First-principles data

## zinc-blende GaP (No. 216), Cd_Ga-Mg_Ga associate, charge -1, spin 1/2, about Cs symmetry, nucleus: P with 3 Ga at 2.33 to 2.35 Å and 1 Cd at 2.52 Å, 3.92 Å from the atom with the most spin
HSE06 results
remark: the isotropic part lacks core polarization
isotropic ³¹P hyperfine coupling a: 74.0 MHz
axial ³¹P hyperfine coupling b (A∥ = a + 2b): 56.0 MHz